diamond cubic Si (Fd-3m), Ge on Si's site next to interstitial C, charge -1, Cs symmetry, local vibrational mode: the highest of 2 by PBEsol at r2SCAN's lattice => harmonic wavenumber (64-site cell, one k-point) 1000 cm-1